rev-vdW-DF2 gives VZr2SSe5 (Cm) a formation energy of -1.15 eV/atom.
HSE06 gives TiNb₅C₃ (titanium niobium carbide) (R3) (remark: doubtful: it includes the strain energy of another functional's geometry) a formation energy of -0.68 eV/atom.
rVV10 gives C₄H₁₀F₄SiS₂ (P2₁/c) a formation energy of -0.91 eV/atom.
PBEsol predicts that the Ru-Rh-Al compound RuRhAl₄ (Cmmm) has a formation energy of -0.69 eV/atom.